With the study of a defect (r²SCAN+rVV10, along one configuration coordinate), we obtain for As_Se in Be3Se2S (space group Cmc21, no. 36) an acceptor emission bandwidth at RT of 0.42 eV and a total Huang-Rhys (HR) factor of the defect centre of 7.7.

Calculations on Ba2Al5As5 (space group P3m1) with DFT (r2SCAN) yield a volume of 25.8 Å3/atom.

With DFT (r2SCAN), we obtain for MnIr2Al4 (space group I4/mmm, no. 139) (no spin) a formation energy per atom of -0.58 eV/atom.

With DFT (r2SCAN), we obtain for NaLiSc2Hf4S12 (space group C2/m, no. 12) a density of 4.44 g/cm³, a signed distance to the hull of all other phases (positive above) of 4 meV/atom and an E_coh per atom of 5.48 eV/atom.

With r²SCAN+rVV10, we obtain for Gd2ZrO5 (space group Cmcm, no. 63) an elongation of the equilibrium crystal shape of 1.08, a degree of flatness of the equilibrium particle shape of 1.23, a relative area of the most exposed facet family in the Wulff construction of 45 %, a weighted surface energy of the Wulff shape of 1.08 J/m2, a formation energy E_f of 5 nm NPs of -3.604 eV/atom and a Wadell sphericity of the Wulff polyhedron of 0.87.

Calculations on Li2MgNi3O8 (space group P4332, no. 212) with DFT (r2SCAN) yield a density of 4.38 g/cm³, a signed distance to the hull of all other phases (positive above) of -23 meV/atom and an E_coh per atom of 4.56 eV/atom.

Calculations on the (100) surface of Cs2CuSbSe4 (space group I-4) with DFT (r2SCAN) yield an E_surf of 0.18 J/m2.

With r²SCAN+rVV10, we obtain for CuGe2SiSbTe (space group P3m1, no. 156) a formation energy per atom of 0.02 eV/atom.

With RPBE, we obtain for the Mg3AgB4(0001) surface (space group P-6m2, no. 187) a RPBE adsorption energy of Cl of -1.80 eV, a ΔE_OH* (RPBE) of -1.58 eV and a Cl adsorption energy minus OH adsorption energy (RPBE) of -0.22 eV.

With DFT (r2SCAN), we obtain for the Zr10C5As6(0001) surface (space group R-3m, no. 166) an E_surf of 0.33 J/m2.

Calculations on BeSnP2 (space group Pna21, no. 33) with r²SCAN+rVV10 yield a density of 3.99 g/cm³, a signed distance to the hull of all other phases (positive above) of 7 meV/atom and an E_coh per atom of 3.90 eV/atom.

With r²SCAN+rVV10, we obtain for Ca3Mg3Te2O12 (space group P1, no. 1) a volume of 11.3 Å3/atom.

Calculations on LiFe2Ir4Ga (space group Pmm2, no. 25) with DFT (r2SCAN) yield a density of 14.76 g/cm³, a signed distance to the hull of all other phases (positive above) of 96 meV/atom, an E_coh per atom of 5.50 eV/atom and a DOS(EF) of 0.49 per eV per atom.

With DFT (r2SCAN), we obtain for Th2CmO6 (space group Immm, no. 71) a density of 10.51 g/cm³, a signed distance to the hull of all other phases (positive above) of 17 meV/atom and an E_coh per atom of 7.42 eV/atom.

With r²SCAN+rVV10, we obtain for the LiSrCaAlO4(100) surface (space group P21, no. 4) a valence band maximum below the vacuum level of 4.12 eV.

With r²SCAN+rVV10, we obtain for Ta2MoO8 (space group Cmcm, no. 63) a shear modulus G of 61 GPa and an E-modulus of 163 GPa.